At the PBEsol level, Ga6PdLa in P4/mmm, tetragonal shows a computed band gap of 0.00 eV.
At the r2SCAN level, RhHfAs in F-43m, cubic (at the lattice parameters of TiRhAs) shows a computed band gap of 1.49 eV.
At the HSE06 level, LaAuO2 in R-3m, rhombohedral (at the lattice parameters of AgLaO2) shows a computed band gap of 4.00 eV.
According to HSE06, ordered Sr0.25Ca0.75F2 in Pm-3m, cubic has a computed band gap of 9.23 eV.
At the HSE06 level, Cd4PbS4Se in R3m shows a computed band gap of 1.93 eV.
At the r2SCAN+rVV10 level, ordered CoPSe0.5S0.5 in P2_1, monoclinic shows a computed band gap of 1.23 eV.
According to vdW-DF-cx, MgS in R3m has a computed band gap of 3.38 eV.
As measured, unstrained ZrS2 (P-3m1) has a band gap of 1.82 eV. According to HSE06+D3(BJ), ZrS2 in R-3m, rhombohedral ((0001) plane strained biaxially by +0.5%) has a computed band gap of 1.46 eV.